Computed values

Task: estimate the HSE06@PBE result for Al1 K1 Mo2 O8 (P3̄m1) (at 1.5 GPa).
Answer: calculated Eg 5.75 eV

Task: estimate the HSE06@PBE result for InB5N6 (P-62m).
Answer: calculated Eg 4.66 eV

Task: estimate the hybrid DFT (HSE06) result for Bi2FeScO6 (P4/mmm).
Answer: calculated Eg 0.00 eV

Task: estimate the PBE+U result for Al8 Ca1 La1 (Cmmm).
Answer: calculated Eg 0.00 eV

Q: What does DFT (LDA) give for BaSrTiRuO6 (P4mm)?
A: The calculated Eg is 0.00 eV.

Task: estimate the RPBE result for Fe2Co3Cu3 (P-4m2).
Answer: calculated Eg 0.00 eV

Task: estimate the r²SCANh result for wurtzite CuCl (P6₃mc) (-0.8% uniaxial strain along [1-100]).
Answer: calculated Eg 1.87 eV
Experiment gives unstrained CuCl (F-43m) a band gap of 3.4 eV (0 K).

Q: What does rev-vdW-DF2 give for Pt1 S2 Se4 Ti2 (P3m1)?
A: The calculated Eg is 0.00 eV.

Q: What does HSE06@PBE give for cubic BaZrO3 (Pm-3m)?
A: The calculated Eg is 5.05 eV.
Measurements on it find a band gap of 5.33 eV (cubic perovskite).

Q: What does HSE06@PBE give for Ag3 I4 Na1 (P4̄3m) (+1.5% biaxial strain in the (001) plane, other dimensions held)?
A: The calculated Eg is 2.87 eV.

Q: What does LAK give for Cd4 Hg2 S1 Te5 (P3m1) (+2% uniaxial strain along [0001], other dimensions held)?
A: The calculated Eg is 0.00 eV.

Task: estimate the DFT-PBEsol result for Fe (I4/mmm) (-3% biaxial strain in the (100) plane, other dimensions held).
Answer: calculated Eg 0.00 eV
In experiments on unstrained Fe (phase not stated), the band gap is 0 eV (a metal, no gap).

Task: estimate the PBE0@PBE result for ordered Zr₀.₂₅Hf₀.₇₅O₂ (Cmmm) (+5.4% shear strain between [001] and [100]).
Answer: calculated Eg 6.31 eV

Task: estimate the PBEsol+SOC result for hcp Ta (P6₃/mmc).
Answer: calculated Eg 0.00 eV
When Ta (Im-3m) is measured, the band gap is 0 eV (a metal, no gap).

Q: What does DFT-PBEsol give for C2 Sc1 Ta1 (R3̄m)?
A: The calculated Eg is 0.00 eV.

Q: What does r²SCAN0 give for Ga2AlAs3 (P-4m2) (+3% biaxial strain in the (110) plane)?
A: The calculated Eg is 2.16 eV.